First-principles data

IrMnZrGe (F-43m) by mBJ => calculated band gap 0.99 eV
RhNiAl2, (110) film, about 12 Å thick, with Ga for the outermost Al by HSE06 => density of states within about 0.2 eV of the Fermi level 0.370 states/eV per atom